PBEsol run on wurtzite AlP (space group P63mc), Pb substituting for Al, 1 in 18 finished: unit cell dimension a = 3.898 Å, c-axis lattice parameter = 6.369 Å, average distance from the dopant site to its 4 nearest neighbors = 2.646 Å, relative change in volume per atom = 2.039 %
PBE run on CdZn2Se3 (space group P3m1), Bi substituting for Se (next to 4 Zn), 1 in 12 finished: unit cell dimension a = 4.173 Å, c-axis lattice parameter = 10.40 Å, average distance from the dopant site to its 4 nearest neighbors = 2.689 Å, relative change in volume per atom = 2.717 %